Simulation summary

At the rVV10 level, Pb2Sn2SeS2Te in Amm2 shows a max. Γ phonon freq. (computed cell) of 239.8 cm⁻¹. At the SevenNet-l3i5 (machine-learned potential) level, Fe3LaCaSrO9 in P3m1 shows a max. Γ phonon freq. (computed cell) of 503.4 cm⁻¹. At the PET-OMat-S (machine-learned potential) level, VZr3N in C2/m shows a max. Γ phonon freq. (computed cell) of 639.7 cm⁻¹. According to SevenNet-0 (machine-learned potential), Pd4MnTiHf6 in I4mm (remark: not the ground state) has a max. Γ phonon freq. (computed cell) of 211.5 cm⁻¹ and an energy relative to the composition-weighted average of Hf3TiPd2 and Hf3MnPd2 in their P4mm forms of 2.229 meV/atom. At the SevenNet-l3i5 (machine-learned potential) level, Ag4Ca2Ba2TeS3F4 in I4mm shows a max. Γ phonon freq. (computed cell) of 301.4 cm⁻¹ and an energy relative to the composition-weighted average of BaCaAg2Te2F2 and BaCaAg2S2F2 in their P4mm forms of 16.50 meV/atom. According to EAM (force field), Al6Ni3CoW6 in P-6 has a max. Γ phonon freq. (computed cell) of 295.0 cm⁻¹. At the DFT (PBEsol) level, GaIn3As2Sb2 in Fmm2 shows a max. Γ phonon freq. (computed cell) of 221.8 cm⁻¹ and an energy relative to the composition-weighted average of Ga2AsSb and In2AsSb in their P-4m2 forms of 5.864 meV/atom. According to PET-OMAD-S (machine-learned potential), Ga2Cu5In in I4/mmm (remark: doubtful: it relaxed to a cell whose proportions differ from the given one's by over 8%) has a max. Γ phonon freq. (computed cell) of 235.9 cm⁻¹ and an energy relative to the composition-weighted average of In3Ga and Cu3Ga in their Pm-3m forms of 92.31 meV/atom.